Simulation summary

## H₃PO₄-mediated B–N bond hydrolysis in B(OH)₂–NHSiH₃ (SiBN cluster model) in water, plus 3 explicit H2O, etchant conc. 1 M, proceeding associatively
r2SCAN-D4/SMD//B3LYP-D4 results
remark: this method missed its lab check; the change with temperature is unreliable
lg(k/s⁻¹) per bond from Eyring theory at 80 °C and c(etchant) = 1 mol/L: 2.6
lg(k/s⁻¹) per bond from Eyring theory at 160 °C and c(etchant) = 1 mol/L: 2.7

## Al (space group #225), (501) facet, unreconstructed (100) vicinal
RPBE on rescaled PBEsol geometries results
remark: not checked against measurements
specific surface energy: 0.92 J/m2
experimental value: Al (fcc, Fm-3m): mean surface energy = 1.169 J/m² (polycrystal, ultrasonic measurement)

## the reaction SiHCl* → SiH* + Cl* on W(110)
harmonic transition-state theory on optB88-vdW//rev-vdW-DF2 results
remark: the same calculation in rev-vdW-DF2 missed its lab check on barriers
log10 kf(200 °C) in s⁻¹: 7.4
log10 kf(300 °C) in s⁻¹: 8.2
log10 kf(400 °C) in s⁻¹: 8.8
common logarithm of the rate constant of the back reaction in s⁻¹ per site, at 300 °C and unit coverages: 1.6

## surface reaction Al(C₂H₅)₂* + TaCl₅* ⟶ Al(C₂H₅)₂Cl* + TaCl₄* on the Al-terminated Al₃Ta(110) slab
optB88-vdW//rev-vdW-DF2 results
remark: the same calculation in rev-vdW-DF2 missed its lab check
E_act vs. separately adsorbed reactants: 0.00 eV

## WHF₂ + F channel of gas-phase WHF₃ dissociation
PBE0-D3(BJ)//ωB97X-D3(BJ) results
remark: not checked against measurements; a ground state's spin is unsure
dissociation energy at 0 K: 5.45 eV

## the aqueous cleavage of the In-O bond of In(OH)2(H2O)-OIn(OH)2(H2O) (a cluster model of In2O3) by two HF, 3 further explicit waters, etchant at 1 mol/L, its parts already together, a path on which the metal first binds the new group
ωB97M-V/SMD//B3LYP-D4 results
remark: this method missed its lab check; the change with temperature is unreliable; the metal has fewer neighbors than in many solids, so may react far more easily than its film; the metal may hold too few waters; ωB97M-V's barriers on metals are below measured ones; forms with a further bridge, which can be much lower, were left out
Gibbs energy of activation at 80 °C taken as the largest increase from the reactants or any preceding minimum: 42.2 kJ/mol
log10(k_Eyring/s⁻¹) per bond at 80 °C with 1 mol/L pre-associated etchant: 6.6

## reaction Al(N(CH3)2)(hfac)* → Al(hfac)* + N(CH3)2* on Al-terminated θ-CuAl2(001), hfac: hexafluoroacetylacetonate
r2SCAN+rVV10//rev-vdW-DF2 results
remark: the same calculation in rev-vdW-DF2 missed its lab check; the barrier may be far too high, as the path may not begin at the reactant's lowest pose
transition-state energy relative to the adsorbed reactant: 1.28 eV

## a-InGaZnO (In:Ga:Zn = 1:3:2), O atom (neighbours Ga at 1.85 Å (which has 3 O), Zn at 2.01 Å (4 O), In at 2.05 Å (4 O); 2.82 Å from the defect) at an O vacancy holding one H (charge 0; as H on metal; the missing O was bonded to 2 Ga and 1 Zn; nearest metals Ga at 1.7 Å, Zn at 2.0 Å, Ga at 2.8 Å, Ga at 3.3 Å and Ga at 3.3 Å)
HSE06 on r2SCAN geometries results
remark: not checked against measurements; a learned potential made the glass; it may ionize in a larger cell; this form is never the stable one in HSE06
oxygen-17 isotropic hyperfine coupling (HFC): -69.0 MHz
principal ¹⁷O HFCC (smallest in magnitude): -47.0 MHz
principal ¹⁷O hyperfine coupling constant of intermediate magnitude: -48.0 MHz
largest-magnitude ¹⁷O A-tensor principal component: -114 MHz

## Cu (space group #225), Rh_Cu-C_i pair, 1.87 Å pair in a 108-site cell, 4 host atoms common to both first shells, C–Cu coordination number 5
DFT (r2SCAN) results
d_min(C-Cu): 1.90 Å

## gas-phase ion-pair formation e⁻ + Hacnac → CH3NHC(CH3)CHCO⁺ + CH3⁻ + e⁻, parent molecule: 4-methylamino-3-penten-2-one
CCSD(T)//ωB97X-D3(BJ) results
remark: not checked against measurements
0 K thermochemical limit for the reaction: 9.07 eV

## a single F adatom on monolayer WSe2
transition-state theory on PBEsol with r2SCAN+rVV10's prefactor results
remark: the same calculation in r2SCAN+rVV10 missed its lab check on barriers
k_hop per path along the easiest direction (T = 25 °C): 1.4e+11 s⁻¹

## one Fe atom on free-standing monolayer 1H-WSe2 with two Se vacancies, one in each face and as close as they can be
r2SCAN+rVV10 results
remark: this method missed its lab check
adsorption energy at the most stable site, relative to the isolated atom (positive = bound): 3.44 eV
transition-state energy relative to the isolated atom, for passage through the sheet: -1.52 eV
ΔE at the most stable site vs. bulk Fe: 1.45 eV
ETS for penetration vs. bulk Fe: 3.36 eV
energy change from an adatom on the pristine sheet to the most stable site: -2.15 eV
transition-state energy for passing through the sheet, relative to an adatom on the pristine sheet: -0.24 eV

## amorphous Ta₂O₅ surface with an OH density of 4.7 nm⁻², reaction [C5H13O2Si]* + Ru(tmm)(CO)3 → [C5H13O2Si]Ru(tmm)(CO)2* + CO (Ru(tmm)(CO)3 = tricarbonyl(trimethylenemethane)ruthenium) at a full inhibitor layer of trimethoxy(propyl)silane (bound by Si(nPr)(OMe)3 + H* → SiC5H13O2* + CH4O; 1.6 per nm²), less one molecule per cell,, lateral cell area 1.27 nm², under 10 Pa of gas
transition-state theory on r2SCAN+rVV10 results
remark: not checked against measurements; an unconfirmed saddle; one patch of a glass that a learned potential made; the slab has a lower form; with estimated vibrations
log₁₀ of the Arrhenius prefactor for the surface reaction starting from the adsorbed state, in s⁻¹, at 250 °C: 12.8
log10 of the forward rate constant from the adsorbed state (s⁻¹) at 250 °C: -6.4

## aqueous-phase oxidative attack of Cl₂ on the Ge–Ge bond of a Ge(GeH₃)(OH)₂-GeH₃ cluster representing germanium, microsolvated by 3 additional waters, 1 mol/L etchant, concerted oxidation
ωB97M-V/SMD//B3LYP-D4 results
remark: this method missed its lab check
electronic energy ΔE of the prereaction complex referenced to the free reactants: -41.7 kJ/mol
electronic energy of the transition state relative to the separated reactants (2 Ge-Cl bonds form, Ge-Ge breaks and Cl-Cl breaks): 18.8 kJ/mol
Eel(product complex) − Eel(separated reactants): -368.8 kJ/mol

## β-MoSi₂, nitrogen interstitial
DFT (r2SCAN) results
remark: this charge state isn't settled; may be far off, from a poor partition
nitrogen Bader net charge at a total defect charge of -3: -2.39 e

## Mg interstitial in carbon-doped oxide (SiCOH) with CH3:Si = 2:3, q = 0, ensemble mean over amorphous models, lowest-energy site in each
DFT (r2SCAN) results
remark: the glass is a bond-switching model
QB(Mg): 1.70 e
net spin magnetization: 0 μ_B

## adsorbed HBr on the Si termination of C49-TiSi₂(021) (indexed with a < c < b)
rev-vdW-DF2 results
remark: this method missed its lab check; some starts fell apart, so it may be short-lived
ΔE_ads (negative for stable adsorption): -0.27 eV

## gas-phase dissociative electron attachment e⁻ + Zr(NMe2)(OH)2 → Zr(NMe2)(OH)⁻ + OH
B2GP-PLYP-D3(BJ)//ωB97X-D3(BJ) results
remark: not checked against measurements; spin-contaminated
0 K thermochemical limit for the reaction: 5.31 eV

## single tungsten atom substituted into the rhodium lattice 4.3 Å beneath the (111) face
RPBE on rescaled rev-vdW-DF2 geometries results
remark: the same calculation in rev-vdW-DF2 missed its lab check on pure metals
reaction energy ΔE for host + W(s) → W-substituted host + Rh(s): -1.07 eV

## a-InGaZnO (In:Ga:Zn = 4:1:1), O atom (bonded to 2 In and 2 Zn at 2.04 to 2.26 Å), pristine, quenched model 3
DFT (r2SCAN) results
remark: such values missed their lab check; a learned potential made the glass
¹⁷O quadrupolar coupling constant C_Q: -2.29 MHz
asymmetry parameter η of the electric field gradient tensor: 0.69

## missing O atom with 2 H atoms added, near the boundary of amorphous HfO₂ on amorphous In₃GaZn₂O₈, 0.5 angstroms inside the In₃GaZn₂O₈ (amorphous) from interface 2
hybrid DFT (HSE06) results
remark: one site in one model; the passivant doesn't stay bonded at the defect; the defect moves or rebonds away from this site; its depth differs with its charge
total spin moment in charge state +4: 0.00 μ_B

## zinc-blende BP (space group F-43m), Na on B's site
DD-RSH-CAM results
nearest-neighbour Na–P distance, charge state -2: 2.26 Å
displacement of Na from the lattice site in charge state -2: 0.68 Å

## reaction WF₅(SH)(g) + e⁻ → WF₅⁺(g) + SH⁻(g) + e⁻
ωB97M-V//ωB97X-D3(BJ) results
remark: not checked against measurements
0 K thermochemical limit for the reaction: 9.08 eV

## bond-breaking step that turns adsorbed Ti(NH)Br into adsorbed Ti(NH) plus bromine adatom on N/Ti-terminated TiN(100)
harmonic transition-state theory on RPBE//rev-vdW-DF2 results
log10 kf(200 °C) in s⁻¹: -1.1
log10 kf(300 °C) in s⁻¹: 1.3
log10 kf(400 °C) in s⁻¹: 3.0
common logarithm of the rate constant of the back reaction in s⁻¹ per site, at 300 °C and unit coverages: 12.4

## the second transition state in the aqueous cleavage of the Si-O bond of Si(OH)2-O in the ring Si(OH)2O(SiH2O) (a cluster model of strained SiO2) by water (helped by H3PO4), 3 further explicit waters, etchant at 1 mol/L, associative path; at this point: Si-O breaks and 3 H transfers
ωB97M-V/SMD//B3LYP-D4 results
Wiberg bond index of the Si–O bond to the leaving group: 0.35
intrinsic atomic orbital partial charge on the central silicon atom: 1.89 e
leaving O atom charge (IAO): -0.98 e

## a-In-Zn-O (cation ratio In:Zn = 1:2), O atom (bonded to 3 In and 1 Zn; to 4 In without the defect; 2.19 Å from the defect) at an O vacancy (charge +2; the missing O was bonded to 1 In and 3 Zn; nearest metals Zn at 2.0 Å, Zn at 2.2 Å, In at 2.4 Å, Zn at 2.7 Å and Zn at 3.3 Å)
LAK on r2SCAN geometries results
remark: such values missed their lab check; a learned potential made the glass; includes a lasting rearrangement of the glass
¹⁷O quadrupolar coupling constant C_Q: -2.64 MHz

## the gas-phase ion-pair formation e⁻ + Te(iPr)F → TeF⁻ + iPr⁺ + e⁻
B2GP-PLYP-D3(BJ)//ωB97X-D3(BJ) results
remark: not checked against measurements
0 K thermochemical limit for the reaction: 7.40 eV

## SrHfO₃ with the perovskite structure, (110)-oriented film under 0% biaxial strain, space group P1̄, pseudocubic setting with a ≤ b
PBEsol on r2SCAN+rVV10 geometries results
remark: this method missed its lab check
aa component of the electronic dielectric tensor: 4.42
high-frequency dielectric constant along b: 4.45
optical permittivity ε∞ along c: 4.44

## one Li atom on free-standing monolayer 1H-WSe2 with two neighbouring empty Se columns, where it lands
r2SCAN+rVV10 results
remark: this method missed its lab check
vertical distance from the sheet midplane: 2.28 Å

## gaseous IrMe2, name: dimethyliridium
ωB97M-V//ωB97X-D3(BJ) results
remark: not checked against measurements
ionization energy without geometry relaxation: 7.96 eV
AIE: 7.90 eV
vertical electron affinity (VEA): 0.78 eV

## bare Ru(0001), reaction Ti(NMe2)4 → Ti(NMe2)3* + NMe2* (Ti(NMe2)4 = tetrakis(dimethylamido)titanium) at a full inhibitor layer of bis(dimethylamino)dimethylsilane (bound by SiMe2(NMe2)2 → SiC6H17N2* + ½ H2; 1.9 per nm²), less one molecule per cell,, 1.57 nm² cell
rev-vdW-DF2//r2SCAN+rVV10 results
remark: not checked against measurements; the inhibitors move aside, over an unknown barrier
final-state energy with products adsorbed, relative to reactants at infinite separation: -1.32 eV

## a-In-Ga-O (cation ratio In:Ga = 1:2), O atom (bonded to 3 Ga; 3.27 Å from the defect) at an O vacancy holding two H (charge +2; as one H on metal and a hydroxyl; the missing O was bonded to 4 Ga; nearest metals Ga at 1.8 Å, Ga at 2.0 Å, Ga at 2.2 Å, Ga at 2.2 Å and Ga at 3.3 Å)
DFT (r2SCAN) results
remark: not checked against measurements; a learned potential made the glass; without the cell's charged background, about 0.2 eV higher per unit of positive charge; with the core hole its sign may differ
initial-state O 1s core-level shift (CLS) from the mean O binding energy in the defect-free film: -0.10 eV
O 1s binding energy shift in the initial-state approximation, relative to the same atom without the defect: 0.04 eV